Simulation summary

Bi$_2$CoMnO$_6$ (C2/c, no. 15), at a temperature of 300 K
functional: r²SCAN+U
lattice thermal conductivity: 2.4 W/(m K)
isotopically pure lattice thermal conductivity: 2.4 W/(m K)
lattice thermal conductivity in 100 nm grains: 1.9 W/(m K)
lattice thermal diffusivity: 0.86 mm²/s
isochoric heat capacity: 2.82 MJ/(m³ K)
heat capacity weighted anharmonic linewidth percent of frequency: 3.6

BaCaSn (P4/nmm), at 300 K
functional: r²SCAN
cubic forces at classical thermal displacements percent of harmonic: 18
four phonon percent of heat carrying phonons scattering: 12
tunnelling percent of conductivity: 3

Ga$_4$SiO$_8$ (C2/m, no. 12), hole-type charge carriers
functional: HSE06+SOC
remark: The holes are so heavy that they may hop rather than move in bands, which the calculation assumes
Seebeck coefficient at 300 K (doping 1e+18 per cm³): 719 μV/K
Seebeck coefficient at 300 K (doping 1e+19 per cm³): 521 μV/K
Seebeck coefficient at 300 K (doping 1e+20 per cm³): 323 μV/K
Seebeck coefficient at 300 K (doping 1e+21 per cm³): 129 μV/K

CrTaF$_6$ (Fm$\bar{3}$m, no. 225)
functional: r²SCAN+U
remark: has imaginary modes; may be too low, without LO-TO splitting
highest phonon frequency: 576 cm-1